freestanding (011)-oriented HfO$_{2}$ thin film 7 cation layers thick, cut from the ferroelectric orthorhombic Pca2_1 phase, bulk polarization along c, pristine surfaces; r²SCAN+rVV10 (remark: not checked against measurements; includes the effect of the field from its faces' net charge; it may have no barrier to the lower form; only metastable); surface excess energy per unit area relative to the parent crystal, averaged over both sides: 2.172 J/m^2; energy measured from that of the bulk P21/c monoclinic structure: 764.1 meV per cation; E − E$_{min}$ (E$_{min}$: lowest energy found for this film): 44 meV per cation
the gas-phase silylation MoOF4 + SiH4 → MoO(SiH3)F3 + HF; ωB97X-D3(BJ); molar reaction entropy Δ$_{r}$S at T = 298 K and p = 1 bar: 21.0 J/(mol K); zero-point energy difference (products minus reactants): 0.9 kJ mol⁻¹
gas-phase ion-pair formation e⁻ + AlCl2(OPh) → AlCl(OPh)⁺ + Cl⁻ + e⁻; B2GP-PLYP-D3(BJ)//ωB97X-D3(BJ) (remark: not checked against measurements); thermochemical threshold E$_{th}$(0 K): 8.84 eV
β-Si$_{3}$N$_{4}$(0001) surface with 6.0 NH$_{2}$ and 6.0 NH groups per nm², Hf atom (in ClH7HfN3Si; bonded to 3 N, and to 4 N of the surface) of the adsorbed product of the step Hf-N-H* + SiH2Cl2 → Hf-N-SiH2Cl* + HCl (earlier: HfCl4 binds at N-H and loses Cl as HCl, then NH3 replaces the grafted group's Cl with NH2, releasing HCl (three times)), at a coverage of 0.67/nm²; r²SCAN+rVV10 (remark: the product may have lower forms); smallest bonded Hf–N distance: 2.07 Å; Hf-N bond length (max): 2.29 Å; shortest adsorbate–surface Hf–N distance: 2.14 Å; maximum bond length r$_{max}$(Hf–N_surf): 2.60 Å; z coordinate relative to the highest non-hydrogen atom of the slab without adsorbate: 0.6 Å